DFT results

1. Pb2Sn2S2TeSe (Pm), 1 + 1 superlattice: PET-OMat-S (machine-learned potential) G_Hill 17.53 GPa, Hill-averaged Young's modulus 44.41 GPa